At the PBE0 level, ScInGaN3 (P3m1) shows a calculated bandgap energy of 3.48 eV.